DFT results

C14 Be<sub>2</sub>W, Zr-on-W substitution, 1 of 12 replaced
functional: TM
electronic density of states near the Fermi level (within about 0.4 eV): 0.292 states/eV per atom

SrTe (strontium telluride) (space group P6<sub>3</sub>/mmc), (10-10) surface, 4.0 Å thick
functional: HSE06
specific surface energy: 0.40 J m⁻²